DFT-PBEsol run on chromium trichloride, 2D slab finished: magnetic moment = 0.8 μB/atom
DFT-PBE run on hafnium monocarbide (space group P63/mmc, #194), neutral hafnium-site vacancy, 32-atom supercell finished: density of states within about 0.4 eV of the Fermi level = 0.267 states/eV per atom
DFT-r2SCAN run on epsilon-FeSi (space group P213), (001) surface, 11.1 Å film (remark: doubtful) finished: work function = 4.6 eV
DFT-PBE run on Sn2PbO4 (space group P42/mbc, #135) (remark: doubtful: it includes the strain energy of another functional's geometry) finished: formation energy = -1.0 eV/atom